Crystal	System	Functional	Remark	Result
reaction CH3CH(CH2)CH3* → CH3C(CH2)CH3* + H* on Al-terminated θ-CuAl2(001) precovered with 2.7 (Cp) per nm²	1.83 nm² cell	rev-vdW-DF2	this method missed its lab check on clean surfaces' barriers; the layer rearranges into a higher form than its reference, and a lower one may exist	activation barrier from the adsorbed reactant 1.21 eV; reverse activation barrier from the separately adsorbed products 1.28 eV
reaction Pt(MeCp)(CH3)2* → Pt(MeCp)(CH3)* + CH3* on Si-terminated PtSi(011) (axes b < a < c)	-	rev-vdW-DF2	this method missed its lab check	activation barrier from the adsorbed reactant 0.56 eV
reaction Ir(Me-amd)(CO)2* → Ir(Me-amd)(CO)* + CO* on Ir(111) precovered with 11.2 Al per nm²	1.61 nm² cell, Me-amd: N,N'-dimethylacetamidinate	RPBE//rev-vdW-DF2	the surface itself rearranges; an adsorbed state may be short-lived; the barrier may be far too high, as the path may not begin at the reactant's lowest pose; the search may have missed a lower arrangement of the layer	activation barrier from the adsorbed reactant 1.65 eV
surface reaction SiBrCl2_ads → SiCl2_ads + Br_ads on tetragonal MoSi2(110) terminated by both Mo and Si atoms	-	RPBE//rev-vdW-DF2	the top lies below the separated reactants or products	activation barrier from the adsorbed reactant -0.12 eV
(CH3)2NNH2* dissociation to N(CH3)2* + NH2* on Ru(0001) with 2.5 acac/nm² preadsorbed	1.59 nm² cell, acac: acetylacetonate	rev-vdW-DF2	this method missed its lab check on clean surfaces' barriers	activation barrier from the adsorbed reactant 0.42 eV
the reaction SiH(CH3)3* → SiH(CH3)2* + CH3* on Mo(110) precovered with 4.5 N(CH3)2 per nm²	1.12 nm² cell	rev-vdW-DF2	this method missed its lab check on clean surfaces' barriers; the layer rearranges into a higher form than its reference, and a lower one may exist; the barrier may be too low, as DFT didn't follow the whole path	activation barrier from the adsorbed reactant 1.97 eV; energy of the transition state relative to the gas-phase reactant 1.62 eV
loss of one H atom from adsorbed CH3CHCHC(CH3)O to the surface, forming CH3CCHC(CH3)O* and H*, on Al-terminated Ni2Al3(10-11)	-	r2SCAN+rVV10//rev-vdW-DF2	the same calculation in rev-vdW-DF2 missed its lab check	activation barrier from the adsorbed reactant 1.66 eV; energy of the transition state relative to the gas-phase reactant -1.75 eV
dissociation of Rh(acac)3* into Rh(acac)2* and acac* on Rh(111) with 23.5 preadsorbed B atoms per nm²	1.57 nm² cell, acac: acetylacetonate	optB88-vdW//rev-vdW-DF2	the same calculation in rev-vdW-DF2 missed its lab check on clean surfaces' barriers; the surface itself rearranges; the layer has a lower arrangement that the search missed; the search may have missed a lower arrangement of the layer; DFT didn't follow the whole path	activation barrier from the adsorbed reactant 0.82 eV
reaction Ti(N(CH3)2)2Cl* → Ti(N(CH3)2)2* + Cl* on Si/Ti-terminated Ti5Si3(0001)	-	RPBE//rev-vdW-DF2	the program warned about an electronic state	activation barrier from the adsorbed reactant 0.56 eV
Ta(CH3)3Cl2* dissociation into Ta(CH2)(CH3)2Cl2* and H* on Si-terminated TaSi2(10-12) with 7.9 preadsorbed Cl atoms per nm²	1.53 nm² cell	r2SCAN+rVV10//rev-vdW-DF2	the same calculation in rev-vdW-DF2 missed its lab check on clean surfaces' barriers; the surface itself rearranges; the layer rearranges into a lower form than its reference; counts from the reactant's rearranged layer; the top may be too high, as its layer is in a higher form than the reactant's; may include a further rebuilding of the surface	activation barrier from the adsorbed reactant 2.44 eV
the reaction AlH3(N(CH3)3)* → AlH3* + N(CH3)3* on Al/Cu-terminated η2-CuAl(001) (axes b < c < a)	-	optB88-vdW//rev-vdW-DF2	the same calculation in rev-vdW-DF2 missed its lab check; the saddle has no imaginary mode on a rigid slab	activation barrier from the adsorbed reactant 1.37 eV; energy of the transition state relative to the gas-phase reactant -0.80 eV
reaction Ni(dmap)2* → Ni(CH3N(CH3)CH2C(CH3)O)(dmap)* + H* on Ni/Si-terminated NiSi(111) precovered with 2.6 H per nm²	1.54 nm² cell, dmap: 1-dimethylamino-2-propoxide	RPBE//rev-vdW-DF2	the layer rearranges into a higher form than its reference, and a lower one may exist	activation barrier from the adsorbed reactant 1.99 eV; energy of the transition state relative to the gas-phase reactant 0.11 eV
the reaction Al(CH3)* → Al* + CH3* on Al/Ru-terminated RuAl(110)	-	r2SCAN+rVV10//rev-vdW-DF2	the same calculation in rev-vdW-DF2 missed its lab check; the slab's lower magnetic state isn't used	activation barrier from the adsorbed reactant 0.97 eV